Compound	Case	Theory	Remark	Potential energy referenced to the undisturbed surface and a distant projectile [eV]
Si(100)-(2×1), with one H on each dimer atom	one impact of a neutral 25 eV Ar atom, incident along the normal, aimed at a point 0.1 Å from the middle of the widest gap between the top atoms, on a line that passes 1.91 Å from Si 1.2 Å below the top and 0.15 Å from Si 2.5 Å below the top, slab at 0 K, at the moment of the greatest force on the projectile	RPBE on r²SCAN geometries	not checked against measurements; one trajectory, not a mean	14.25